According to r²SCAN, rhombohedral Sr3HoRhO6 (space group R-3c) has a largest ω_LO among the polar modes of 602 cm⁻¹.

At the r²SCAN level, monoclinic NbO2F (space group Cc) shows a stiffness coefficient c11 of 55.4 GPa, a stiffness coefficient c12 of -34.0 GPa, a stiffness coefficient c13 of 4.5 GPa, a stiffness coefficient c22 of 76.9 GPa, a stiffness coefficient c23 of 27.1 GPa and a stiffness coefficient c33 of 131 GPa.

According to r²SCAN, tetragonal Cu4CdZnSn2S8 (space group P-42m) has a pressure coefficient dω/dp of the highest optical phonon of 5.9 cm-1/GPa, a Grüneisen constant of the highest-frequency vibration of 1.23, a minimum Grüneisen coefficient of vibrational modes with wavenumbers of at least 50 cm-1 of -1.4 and an elastic bulk modulus of 74 GPa.

According to r2SCAN + SOC, holes in orthorhombic TlCdCl3 (space group Pnma) has a S (600 K, doping 1e+18 cm⁻³) of 657 uV/K, a S (600 K, doping 1e+19 cm⁻³) of 459 uV/K, a S (600 K, doping 1e+20 cm⁻³) of 260 uV/K and a S (600 K, doping 1e+21 cm⁻³) of 74 uV/K.

According to r²SCAN, olivine Tm2ZnS4 has a high-frequency dielectric constant ε_∞ of 5.49, an ε_ionic of 7.61, a n of 2.34, a double refraction of 0.018, a sub-bandgap reflectance of 0.161 and an optical polarizability of 23.1 Å³ per formula unit.

According to r²SCAN, Ca2ZnZrS5 (space group Cmc21) has a ⟨ħω_LO⟩ of 34 meV.

At the r²SCAN level, wurtzite-kesterite Cu2ZnSiS4 shows a phonon contribution to the Helmholtz free energy (T = 50 K) of 44 meV per atom, a phonon contribution to the Helmholtz free energy (T = 100 K) of 41 meV per atom, a phonon contribution to the Helmholtz free energy (T = 200 K) of 26 meV per atom, a phonon contribution to the Helmholtz free energy (T = 298 K) of 2 meV per atom, a phonon contribution to the Helmholtz free energy (T = 600 K) of -114 meV per atom and a phonon contribution to the Helmholtz free energy (T = 1000 K) of -324 meV per atom.

According to r²SCAN, Sn(PO4)F (space group Pnma) has a specific heat c_v at 298 K of 0.507 J/(g K).

According to r²SCAN, hexagonal Y3CuSiSe7 (space group P63) (T/K = 300) has a lattice thermal conductivity κ_L in the a direction of 1.4 W/mK, a lattice thermal conductivity along the b axis of 1.4 W/mK and a lattice thermal conductivity along the c axis of 1.4 W/mK.

According to HSE06 + SOC, electrons in B-V2O5 (space group C2/c) has a highest power factor normalised by the relaxation time at room temperature of 15 ×10¹⁰ W/(m K² s), a highest power factor normalised by the relaxation time at 600 K of 32 ×10¹⁰ W/(m K² s) and a highest power factor normalised by the relaxation time at 900 K of 50 ×10¹⁰ W/(m K² s).

At the r²SCAN level, trigonal Pt2In3 (space group P-3m1) shows a Drude plasma energy of 5.4 eV, a v_F,rms of 1.05 ×10⁶ m/s, a N(E_F) for both spins of 0.20 per eV per atom, a dimensionless electron–phonon coupling (EPC) strength λ of 0.22, a transport e-ph coupling strength (λ_tr) of 0.23 and a λ_tr-weighted median phonon energy of 8.9 meV.

At the PBEsol+U level, double perovskite Ba2NiMoO6 shows an ε_s of 22.6.

At the r²SCAN level, tetragonal TiTaC2 (space group P4/mmm) shows a linear thermal expansion coefficient α_a at room temperature of 5.8 10⁻⁶/K, a linear thermal expansion coefficient α_b at room temperature of 5.8 10⁻⁶/K and a coefficient of thermal expansion (CTE) in the c direction at room temperature of 5.6 10⁻⁶/K.

According to r²SCAN, cubic NdTl3 (space group Pm-3m) has a dimensionless electron–phonon coupling (EPC) strength λ of 0.57, a relative contribution of the three lowest phonon branches to λ of 30 %, a superconducting T_c without 4f moments of 1.0 K, a SC transition temperature including gap anisotropy in the absence of 4f moments of 1.1 K, a T_c (McMillan, no 4f moments) of 1.2 K and an Allen–Dynes T_c neglecting 4f magnetic moments of 1.2 K.

At the r²SCAN level, orthorhombic Cd4Te3Se (space group Pmm2) shows a Fröhlich-model mass m* of valence-band holes of 0.46 m_0 and an electron Fröhlich mass of 0.092 m_0.

According to HSE06 + SOC, holes in tetragonal Ga4SnSb2Se (space group I-42m) has a highest power factor normalised by the relaxation time at room temperature of 6.4 ×10¹⁰ W/(m K² s), a highest power factor normalised by the relaxation time at 600 K of 24 ×10¹⁰ W/(m K² s) and a highest power factor normalised by the relaxation time at 900 K of 46 ×10¹⁰ W/(m K² s).